Computed values

YSc2InN4 (R3m) | GGA-PBEsol (remark: without LO-TO splitting) | highest optical phonon frequency at Γ 607 cm^-1
Ba2ScO3F (P4/nmm) | GGA-PBEsol | lowest zone-center optical phonon frequency (negative if imaginary) 45.20 cm^-1 | ε_∞ (isotropic average) 3.946 | average lattice thermal conductivity at 300 K 2.845 W/(m·K) | lattice thermal conductivity perpendicular to the c axis at 300 K 3.462 W/(m·K) | κ_L along the c axis at 300 K 1.611 W/(m·K) | lattice thermal conductivity (κ_xx + κ_yy + κ_zz)/3 at 300 K with one isotope per element 2.847 W/(m·K)
Mg8SeSTe6 (No. 6) | r2SCAN+D3(BJ) (remark: doubtful: it includes the strain energy of another functional's geometry) | formation energy from the elements -1.16 eV/atom
Ti3Pt2PdCu2Al (No. 38) | HSE | D(E) averaged from about 0.2 eV below to about 0.2 eV above E_F 0.615 states/eV per atom
LiVPd2 (No. 123) | GGA-PBEsol | ρ_0λ averaged over transport directions 7.539 10⁻¹⁶ Ω m² | basal-plane ρλ 7.450 10⁻¹⁶ Ω m² | ρ × λ parallel to the c axis 7.724 10⁻¹⁶ Ω m² | isotropic Poisson ratio (VRH) 0.257 | longitudinal wave velocity of the polycrystalline aggregate 4.544 km/s | polycrystalline transverse sound velocity 2.598 km/s
SnGeSTe (No. 6), +1% biaxial strain in the (100) plane, other dimensions held | optB86b-vdW | theoretical bandgap energy 0.00 eV
Zn3CdAt8 (P-3m1) | rVV10 | formation energy from the elements -0.51 eV/atom
Pb3STe2 (No. 164) | HSE | theoretical minimum vertical band gap 1.102 eV
RbKTl2Br2Cl2 (No. 10) | GGA-PBEsol | formation energy from the elements -1.41 eV/atom
CuAuAg4 (No. 12) | r2SCAN+D3(BJ)+SOC | volume 16.0 Å3/atom
ZrWSi (No. 46) | HSE03+SOC | theoretical bandgap energy 0.00 eV
1T-titanium(IV) sulfide (No. 164), +1.2% shear strain between [1-100] and [11-20] | GFN1-xTB (tight binding) | lowest zone-center optical phonon frequency (negative if imaginary) 221.4 cm^-1